formula & symmetry & system & method & result \\
\hline
Ir₆MoMn & P3̄m1, trigonal & 2 + 2 superlattice & PET-OMat-S (machine-learned potential) & E_form -0.26 eV atom⁻¹ \\
Cr3Ge & P63/mmc & - & r²SCAN & volume 12.1 Å^3/atom \\